## Ir(111), with a quarter layer of O in fcc hollows (2×2), surface Ir atom (bonded to 9 Ir, and to F of the adsorbate; 1.3 Å below the adsorbate-free surface's top heavy atom) beside intact adsorbed hexafluorobutadiene, coverage 0.98 per nm²
r²SCAN on r²SCAN+rVV10 geometries results
remark: at best metastable, as a reacted form is lower; a bond of the surface opens
ground-state Bader charge of Ir: 0.12 e
QTAIM charge of Ir in the presence of the core hole, including the hole's charge: -0.05 e